Computed values

When HfZr2Rh2NiAl3 (Amm2) is calculated with GGA-PBEsol, the lowest optical phonon at the zone centre (negative if imaginary) is 108.3 cm⁻¹.

We ran DFT-LDA on ordered In0.6Ga0.4P0.2Sb0.8 (Imm2) and found that its density of states within about 0.2 eV of the Fermi level is 0.042 states/eV per atom.

When intermetallic Sc4IrNi2 (0001) (R-3m) (film 21.5 angstroms in thickness) is calculated with r²SCAN, the density of states within about 0.2 eV of the Fermi level is 0.464 states/eV per atom.

We ran DD-r2SCANH on Y substituting for Ca in CaO2 (C2/c) (12.5% Y) and found that its net spin moment of the cell is 1 μB and its largest spin moment on one atom is 0.261 μB.

We ran r²SCAN on HfV2Ta6C6 (Immm) and found that its density is 12.64 g/cm³, its mean distance to the nearest neighbour is 2.108 Å, its lattice constant a is 4.432 Å, its lattice constant b is 9.162 Å, its lattice constant c is 9.305 Å and its mean distance from Hf to its 4 nearest neighbours is 2.210 Å.

When substitutional Au on the Rh site (AuRh) (site 2 of 3) in lanthanum rhodium nickel arsenide La2Rh4NiAs3 (C222) (1 out of 12) is calculated with r²SCAN, the substitution energy is 1.30 eV.

When CoSBr (C2/m) is calculated with DFT-LDA (remark: doubtful: it includes the strain energy of another functional's geometry), the energy of formation is -0.65 eV/atom.

We ran HSE on a sheet of Mg2MnI6 (P-31m) (2 layers) and found that its ionization energy is 6.74 eV.

We ran r²SCAN on substitutional Co on the Cu site (CoCu) in titanium copper gallium nitride Ti4CuGaN2 (P-6m2) (1 out of 4) and found that its substitution energy is 0.29 eV.

We ran HSE on the (100) surface of strontium iridium nickel oxide Sr2IrNiO6 (I4/m) (film 10.9 angstroms in thickness) and found that its largest spin moment on one atom is 1.711 μB.

When Ba8AgAs5 (I-4) is calculated with GGA-PBEsol, the elastic constant C13 is 13.72 GPa, the elastic constant C33 is 65.62 GPa, the elastic constant C44 is 15.08 GPa and the Poisson's ratio (Hill average) is 0.253.

When the (11-20) surface of BaBePH (P3m1) (9.9 Å film) is calculated with rVV10+SOC, the ionization energy is 3.74 eV.

When the (001) surface of SrIn2I4 (C2/m) (16.4 Å film) is calculated with HSE, the theoretical band gap is 3.25 eV.

When the magnesium manganese nickel nitride MgMnNi2N (P4/mmm) is calculated with r²SCAN, the lattice constant a is 3.869 Å, the lattice constant c is 3.864 Å, the density is 6.048 g/cm³, the mean distance to the nearest neighbour is 2.093 Å and the mean distance from Mn to its 2 nearest neighbours is 1.932 Å.

When neutral P on the N site (PN) in In4NP2As (Amm2) (32-atom supercell, referenced to the pure elements) is calculated with HSE (remark: doubtful: it includes the strain energy of another functional's geometry), the defect formation energy is -1.99 eV.

We ran PBEsol+DMFT on intermetallic MnNi2Zn (Fm-3m) and found that its largest lasting moment of a d shell in the paramagnet is 3.444 μB and its largest instantaneous moment of a d shell is 3.603 μB.

We ran SCAN on substitutional Sn on the Sb site (SnSb) in BaSrSbI (R3m) (1 out of 7) and found that its net spin moment of the cell is 1 μB and its largest spin moment on one atom is 0.266 μB.

When intermetallic TiTaMo4 (010) (Cmmm) (film 9.5 angstroms in thickness) is calculated with r2SCAN+SOC, the work function is 3.88 eV.

We ran PBEsol+D3 on the (001) surface of mercury selenide (HgSe) (Pmmn) (film 6.4 angstroms in thickness) and found that its theoretical band gap is 0.21 eV. Experimentally, bulk HgSe (F-43m) has a band gap of 0.0 eV (zero-gap material).

When intermetallic TiNb2Ru6Al3 (I4/mmm) is calculated with r²SCAN, the lattice constant a is 4.328 Å and the lattice constant c is 18.36 Å.

We ran GGA-PBEsol on the (11-20) surface of NaLiO2 (P63/mmc) (4.9 Å film) and found that its ionization energy is 3.50 eV.

When Hf3Pt2PdZnIn2 (Amm2) is calculated with vdW-DF-cx (remark: doubtful: it includes the strain energy of another functional's geometry), the energy of formation is -0.72 eV/atom.

We ran BEEF-vdW on a neutral C vacancy (VC) (site 4 of 4) in hafnium tantalum carbide HfTa5C6 (P4/mmm) (48-site supercell) and found that its density of states within about 0.4 eV of the Fermi level is 0.311 states/eV per atom.

We ran HSE on substitutional Ga on the Zn site (GaZn) in zinc cyanamide (ZnCN2) (I-42d) (1 out of 12) and found that its lattice constant a is 8.914 Å, its lattice constant c is 5.395 Å, its mean distance from the doped site to its 4 nearest neighbours is 2.105 Å and its change in volume per atom is -0.292 %.

We ran r2SCAN+rVV10 on intermetallic Mg4Rh2Ag3 (0001) (P-3m1) (film 8.4 angstroms in thickness) (remark: doubtful: it includes the strain energy of another functional's geometry) and found that its surface energy is 1.38 J/m2.

When the (110) surface of TiPtAu (I4mm) (7.1 Å film) is calculated with TASK, the work function is 4.30 eV.

When ordered Mg1.5Cd0.5Hf2Pt3 (Pm) is calculated with GGA-PBEsol (remark: doubtful: it relaxed to a cell whose proportions differ from the given one's by over 8%), the energy of mixing from Mg2Hf2Pt3 and Cd2Hf2Pt3 in the R3m structure is 8.446 meV/atom.

We ran r²SCAN on the (110) surface of Cs2NaTiCl6 (Fm-3m) (7.3 Å film) and found that its net moment is 0.10 μB/atom.

When a neutral H interstitial in La3GeN (C2/m) (30-atom cell, from the pure elements) is calculated with r2SCAN+SOC (remark: doubtful: it includes the strain energy of another functional's geometry), the defect formation energy is -0.24 eV.

When Mg substituting for Cr in CrAsO4 (Pnma) (1 in 8) is calculated with r2SCAN+rVV10, the net spin moment of the cell is 20 μB and the largest spin moment on one atom is 2.511 μB.

We ran HSE on a neutral O vacancy (VO) in potassium dithiomolybdate (K2MoO2S2) (C2/c) (28-atom supercell, referenced to the pure elements) and found that its defect formation energy is 4.30 eV.

When the (100) surface of zinc metasilicate (ZnSiO3) (Pnma) (film 9.8 angstroms in thickness) is calculated with HSE, the ionization energy is 7.34 eV.